Computed values

Crystal  Space group  System  Theory  Remark  Result
tetragonal Cs2MnCl5Br  I4mm  -  HSE06  -  cell volume per atom 32.5 A^3/atom
NiCu2Zn3  P4/mmm  -  BEEF-vdW  -  cell volume per atom 13.1 A^3/atom
tetragonal MoCuAl2  P4/mmm  -  HISS  -  bulk elastic modulus 162 GPa
Mg3ZnO4  Pmmm  -2% uniaxial strain along [010]  r2SCAN  -  cell parameter a 3.002 angstrom; b-axis lattice constant 4.129 angstrom; lattice parameter c 5.998 angstrom; ρ 4.518 g/cm^3; mean nearest-neighbour distance 2.065 angstrom; distance from magnesium to the closest atom in its first coordination shell 2.065 angstrom
trigonal BaBi2S6  P-31m  -  PBEsol  -  cell volume per atom 29.2 A^3/atom
orthorhombic Gd2Ni2Si5Ge  Amm2  -  HSE03  -  calculated electronic band gap 0.00 eV
monoclinic CuNiO2  C2/m  -0.5% equibiaxial strain in (001)  PET-OMat-S (machine-learned potential)  -  cell volume per atom 9.9 A^3/atom
PbZn4SSe4  I-4m2  -  WC  -  formation energy -0.54 eV/atom
trigonal Ba2SrBi2  P-3m1  -  revTPSS  doubtful: it includes the strain energy of another functional's geometry  formation energy -0.95 eV/atom
orthorhombic SnGe2SiO8  Cmmm  -  TM  -  calculated minimum vertical band gap 2.218 eV
tetragonal AlLaZnIn2  I4mm  -  AM05  -  electronic density of states near the Fermi level (within about 0.2 eV) 0.300 states/eV per atom
orthorhombic HgTa2O6  Imm2  -  HSE06  -  calculated electronic band gap 3.28 eV
RbK2ScCl6  R-3  -  LDA  -  calculated electronic band gap 4.06 eV
cubic Mo3Ag  Pm-3n  -  MACE-MPA-0 (machine-learned potential)  -  aggregate compressional wave velocity VP 5.881 km s⁻¹; transverse elastic wave velocity in the polycrystal 2.494 km s⁻¹; Debye temperature ΘD from the average sound velocity 333.3 K
rhombohedral graphite (C)  R-3m  -2.4% biaxial strain in the (0001) plane  r2SCAN+rVV10  -  lattice strain perpendicular to the (0001) planes -0.627 %
rhombohedral ScSnSbTe4  R3m  +2% axial strain along [0001] at fixed cross-section  r2SCAN+rVV10  without LO-TO splitting  highest phonon wavenumber at q = 0 (without LO–TO splitting) 231 cm-1